First-principles data

Calculations on the (0 0 1) surface of InPtSr [P2_13] (7.0-Å-thick slab) with DFT-r2SCAN yield a surface energy of 0.79 J/m2.

Calculations on the (11-20) surface of In4AlP4Sb [Cm] (4.2 Å film) with r2SCAN+D3(BJ) (remark: doubtful: it includes the strain energy of another functional's geometry) yield a surface energy of 0.59 J/m2.

With DFT-PBEsol, we obtain for the (1 0 1) surface of AgAu4Ni [P4/mmm] (11.1-Å-thick slab) a surface energy of 1.41 J/m2.

With r2SCAN+D3(BJ)-ATM, we obtain for the (1 1 0) surface of LaMg4Ba3 [P4/mmm] (5.9-Å-thick slab) (remark: doubtful: it includes the strain energy of another functional's geometry) a surface energy of 0.56 J/m2.

With DFT-r2SCAN, we obtain for the (11-20) surface of GaPd2La [P6_3/mmc] (11.0-Å-thick slab) a surface energy of 1.15 J/m2.

Calculations on the (10-10) surface of AlTi2 [P6_3/mmc] (15.6-Å-thick slab) with DFT-PBEsol yield a surface energy of 2.43 J/m2.

With vdW-DF3-opt1, we obtain for the (1 0 0) surface of Au4Ba3 [Immm] (10.9-Å-thick slab) (remark: doubtful: it includes the strain energy of another functional's geometry) a surface energy of 0.77 J/m2.

With HISS, we obtain for the (0 1 0) surface of Nb8Ge [Fmmm] (9.7-Å-thick slab) (remark: doubtful: it includes the strain energy of another functional's geometry) a surface energy of 2.91 J/m2.

Calculations on the (1 0 0) surface of alpha-Mg2C3 (13.2-Å-thick slab) with DFT-PBEsol yield a surface energy of 1.48 J/m2.

Calculations on the (101) surface of Ga6Sn [P4/nbm] (7.1 Å film) with DFT-PBEsol yield a surface energy of 0.61 J/m2.

With DFT-HSE06, we obtain for the (10-10) surface of ZnRh3La2 [P6_3/mmc] (4.8-Å-thick slab) (remark: doubtful: it includes the strain energy of another functional's geometry) a surface energy of 1.25 J/m2.

With rSCAN, we obtain for the (0 0 1) surface of Al2Ru [Fddd] (11.0-Å-thick slab) (remark: doubtful: it includes the strain energy of another functional's geometry) a surface energy of 2.03 J/m2.

Calculations on the (10-10) surface of RhTiP [P-62m] (10.8-Å-thick slab) with DFT-PBEsol yield a surface energy of 2.55 J/m2.

Calculations on the (0 0 1) surface of CoGe [Pnma] (12.1-Å-thick slab) with r2SCAN+rVV10 yield a surface energy of 2.29 J/m2.

Calculations on the (110) surface of Ta3MoSi2 [Fmm2] (8.7 Å film) with DFT-PBEsol yield a surface energy of 2.69 J/m2.

With optB88-vdW, we obtain for the (110) surface of Sr3CaZn2 [P4/mmm] (10.9 Å film) a surface energy of 0.80 J/m2.

With PET-OMat-S (machine-learned potential), we obtain for the (100) surface of Fe3Ir [Pmmn] (6.0 Å film) a surface energy of 2.26 J/m2.

Calculations on the (0001) surface of VCo2Ni [R-3m] (17.9 Å film) with DFT-r2SCAN (remark: doubtful) yield a surface energy of 2.69 J/m2.

With MACE-MPA-0 (machine-learned potential), we obtain for the (11-20) surface of SrMgZn [P-6m2] (9.6 Å film) a surface energy of 0.57 J/m2.

With DFT-PBEsol, we obtain for the (010) surface of AuCoS2 [P2/c] (9.9 Å film) a surface energy of 0.71 J/m2.

With DFT-r2SCAN, we obtain for the (0 1 0) surface of Hf3Co2Ge4 [C2/m] (4.0-Å-thick slab) a surface energy of 1.58 J/m2.

With r2SCAN+D3(BJ), we obtain for the (1 0 1) surface of YB2C2 [I4/mcm] (12.7-Å-thick slab) a surface energy of 1.98 J/m2.

With DFT-HSE06, we obtain for the (11-20) surface of Bi2AsS [R-3m] (6.0-Å-thick slab) (remark: doubtful: it includes the strain energy of another functional's geometry) a surface energy of 0.47 J/m2.

With vdW-DF-C09, we obtain for the (1 0 0) surface of NiCu2AsS4 [I-42m] (13.0-Å-thick slab) (remark: doubtful: it includes the strain energy of another functional's geometry) a surface energy of 0.80 J/m2.